DFT results

compound  space group  case  method  remark  result
GeO<sub>2</sub>/Ge(001)  -  Ge atom (bonded to 1 O at 1.76 Å and 3 Ge at 2.52 to 2.67 Å; 1.4 Å from the defect's centre; 1.4 Å into the Ge from the interface) at an O vacancy (charge 0; 0.9 Å into the Ge from the interface) in a stack  r2SCAN ΔSCF on HSE06 geometries  atoms' shifts narrowly missed their lab check; one small model of the interface  ΔBE (Ge 2p, same atom, with defect minus without) -0.33 eV
relaxed Si<sub>0.5</sub>Ge<sub>0.5</sub>(001) capped with SiO<sub>2</sub>  -  Ge atom (bonded to 2 Si at 2.45 to 2.46 Å and 1 Ge at 2.53 Å; 0.0 Å from the defect's centre; 0.7 Å into the Si0.5Ge0.5 from the interface) at a Ge dangling bond (backed by two Si and one Ge) (charge -1; 0.7 Å into the Si0.5Ge0.5 from the interface) in a stack  PBEsol ΔSCF on HSE06 geometries  atoms' shifts narrowly missed their lab check; one small model of the interface; the alloy is an ordered stand-in  ΔBE (Ge 2p, same atom, with defect minus without) -1.26 eV; Ge 2p initial-state shift referenced to the same atom without the defect -1.15 eV; final-state component of the Ge 2p CLS vs. the same atom in the defect-free cell -0.11 eV
pseudomorphic Si0.5Ge0.5 on Si(001)  -  Ge atom (bonded to 2 Si at 2.41 to 2.49 Å and 1 Ge at 2.47 Å; 2.0 Å from the defect's centre; 6.2 Å into the Si0.5Ge0.5 from the interface) at a Ge vacancy (charge -1; spin moment 1 μB; 4.9 Å into the Si0.5Ge0.5 from the interface) in a stack  HSE06 ΔSCF  atoms' shifts narrowly missed their lab check; one small model of the interface; the mean of any spin-split line  Ge 2p CLS vs. the mean BE in the defect-free Si<sub>0.5</sub>Ge<sub>0.5</sub> interior -0.83 eV
diamond-cubic Ge  Fd-3m  In on Ge's site next to interstitial Li, at the measured lattice, charge 0, atom: Ge with 3 Ge at 2.43 to 2.46 Å, 1 In at 2.60 Å and 1 Li at 2.85 Å, 2.6 Å from the defect  PBEsol ΔSCF on r2SCAN geometries  such values missed their lab check; one k-point can split like atoms by about 0.3 eV  Ge 2p core-level binding energy shift from the defect-free crystal -0.27 eV
rutile GeO<sub>2</sub>  P4<sub>2</sub>/mnm  (v<sub>O</sub> + H<sub>i</sub>) complex, charge +1, atom: Ge with 5 O at 1.79 to 1.86 Å, 2.1 Å from the defect  PBEsol ΔSCF on r2SCAN geometries  such values missed their lab check; the H fills the vacancy  Ge 2p core-level binding energy shift from the defect-free crystal 0.50 eV
zinc blende Si<sub>0.5</sub>Ge<sub>0.5</sub>  -  Ru<sub>Si</sub>, an ordered alloy, charge 0, atom: Ge with 1 Ru at 2.37 Å and 3 Si at 2.41 Å, 2.4 Å from the defect  HSE06 ΔSCF on r2SCAN geometries  such values missed their lab check; metastable, as the same atoms form a lower defect; one k-point can split like atoms by about 0.3 eV  Ge 2p core-level binding energy shift from the defect-free crystal -0.28 eV
C-type Y<sub>2</sub>O<sub>3</sub>  -  (Ge<sub>Y</sub> + Zr<sub>Y</sub>) complex, charge 0, on the Y site with 6 O at 2.28 Å and the Y site with 6 O at 2.25 to 2.33 Å, atom: Ge with 3 O at 2.00 to 2.06 Å, part of the defect  PBEsol ΔSCF on r2SCAN geometries  such values missed their lab check  Ge 2p core-level shift with respect to Ge_Y in the +1 charge state -1.42 eV
Al<sub>2</sub>O<sub>3</sub>/Ge(001)  -  Ge atom (bonded to 1 N at 1.92 Å and 3 Ge at 2.47 to 2.58 Å; bonded to the added N; 1.8 Å into the Ge from the interface) at a Ge dangling bond (backed by three Ge) with N in place of the Ge (charge -1; spin moment 1 μB; 1.2 Å into the Ge from the interface) in a stack  HSE06 ΔSCF  atoms' shifts narrowly missed their lab check; one small model of the interface; the mean of any spin-split line  BE(Ge 2p) − mean BE(Ge 2p inside defect-free Ge) -0.11 eV
4H-SiC  -  Ge replacing Si complexed with vanadium replacing Si, 4H polytype, charge +1, on the Si site with 4 C at 1.89 to 1.90 Å and the Si site with 4 C at 1.88 to 1.89 Å, atom: Ge with 4 C at 1.95 to 1.99 Å, part of the defect  r2SCAN ΔSCF  such values missed their lab check  Ge 2p core-level shift with respect to Ge_Si in the 0 charge state 0.46 eV; initial-state component of the Ge 2p XPS chemical shift, referenced to germanium substituting for silicon in the 0 charge state 0.51 eV; final-state relaxation contribution to the Ge 2p BE shift (reference: Ge on the Si sublattice at charge 0) -0.05 eV
HfO<sub>2</sub>/SiO<sub>2</sub>/strained-Si<sub>0.75</sub>Ge<sub>0.25</sub>(001) stack (Si in-plane lattice parameter)  -  Ge atom (bonded to 2 Si at 2.35 Å, 1 P at 2.35 Å and 1 Ge at 2.45 Å; bonded to the added P; 1.8 Å into the Si0.75Ge0.25 from the Si0.75Ge0.25/SiO2 interface at the channel's lower face) at a Si dangling bond (backed by two Ge and one Si) with P in place of the Si (charge 0; 0.5 Å into the Si0.75Ge0.25 from the Si0.75Ge0.25/SiO2 interface at the channel's lower face) in a stack  PBEsol ΔSCF on HSE06 geometries  atoms' shifts narrowly missed their lab check; one small model of the interface; the alloy is an ordered stand-in  Ge 2p CLS vs. the mean BE in the defect-free Si<sub>0.75</sub>Ge<sub>0.25</sub> interior 0.09 eV; Ge 2p binding energy shift due to initial-state effects, relative to the line averaged over the Si<sub>0.75</sub>Ge<sub>0.25</sub> interior before the defect is introduced 0.04 eV; screening contribution to the Ge 2p core-level shift, referenced to the average inside the Si<sub>0.75</sub>Ge<sub>0.25</sub> without the defect 0.05 eV
monoclinic ZrO<sub>2</sub>  -  (Ge<sub>Zr</sub> + Hf<sub>Zr</sub>) complex, charge 0, atom: Ge with 6 O at 1.86 to 2.19 Å, part of the defect  r2SCAN ΔSCF  such values missed their lab check  Ge 2p core-level shift with respect to Ge_Zr in the 0 charge state 0.01 eV; initial-state component of the Ge 2p XPS chemical shift, referenced to germanium substituting for zirconium in the 0 charge state 0.01 eV; final-state relaxation contribution to the Ge 2p BE shift (reference: Ge on the Zr sublattice at charge 0) 0.00 eV